When Sc2RuSi2 (space group C2/m) (r2SCAN structure, axes b < c < a) is calculated with PBEsol + Boltzmann transport with a constant mean free path (remark: not checked against measurements), the transverse orbital magnetoresistance Δρ/ρ (averaged over three axes, with field times mean free path at 100 T nm) is 1.6 %, the transverse orbital magnetoresistance Δρ/ρ (averaged over three axes, with field times mean free path at 1000 T nm) is 52 %, the longitudinal orbital magnetoresistance Δρ/ρ (averaged over three axes, with field times mean free path at 100 T nm) is 0.81 % and the longitudinal orbital magnetoresistance Δρ/ρ (averaged over three axes, with field times mean free path at 1000 T nm) is 20 %. We ran r2SCAN-D4//ωB97X-D3(BJ) on the gas-phase dissociative ionization e⁻ + Nb(NH2)4 → Nb(NH2)3 + NH2⁺ + 2 e⁻ (remark: not checked against measurements) and found that its thermochemical threshold energy at 0 K is 14.89 eV. When a neutral Fe atom interacting with a neutral Re atom in vacuum (lowest electronic state found, relative to the separate atoms) is calculated with scalar-relativistic ωB97M-V (remark: not checked against measurements; lacks spin-orbit coupling, which matters here), the interaction energy (1.6 Å apart) is 4.839 eV, the interaction energy (1.8 Å apart) is 2.428 eV and the interaction energy (2 Å apart) is 0.709 eV. When the binding of the C₆H₅O⁻ anion to [Ni(H₂O)₆]²⁺ yielding [Ni(C₆H₅O)(H₂O)₅]⁺ + H₂O in water (ligand, in any protonation state: phenolate) is calculated with LC-ωPBE-D3(BJ)/SMD//B3LYP-D4 with no outer waters (remark: the same calculation in ωB97M-V/SMD missed its lab check; the method's mean absolute error on like measurements is 8.8 log units), the log10 of the binding constant at 25 °C is 8.4. When interstitial O in a-InGaZnO₄ cooled at a rate of 270 K ps⁻¹ (at a site where it rests at charge 0 as a peroxide ion, with O bonded to In at 2.18 Å, In at 2.21 Å, and O bonded to In at 2.11 Å, Fermi level at the conduction band minimum, against ½O2) is calculated with HSE06 hybrid DFT (remark: a learned potential made the glass; not checked against measurements, and a related check on crystals missed; one site in one model), the formation energy (charge 0) is 0.92 eV and the formation energy (charge -2) is -0.83 eV. When ZB AlN:Ca (Ca on 18.8% of cation sites, compensating V_N on 6.25% of N sites) (stress-free, one quasi-random Al39Ca9N45 cell) is calculated with DFT (PBEsol) (remark: not checked against measurements), the energy relative to the wurtzite phase is 140.5 meV per formula unit. When NiCp2 adsorbed on bare CoSi2(111), ending in a Si-Co-Si trilayer (coverage 0.91 per nm², intact) is calculated with r2SCAN+rVV10 (remark: not checked against measurements; partly dissociated, with a bond stretched by over 18%), the adsorption energy (negative if bound) is -1.37 eV. We ran HSE06-D3//r2SCAN+rVV10 on H₂Se on am-HfO₂ with a surface OH concentration of 6.7×10¹⁴ cm⁻² (coverage 0.84 per nm², intact) (remark: not checked against measurements; one small patch, and a learned potential made the glass) and found that its adsorption energy (negative if bound) is -0.74 eV.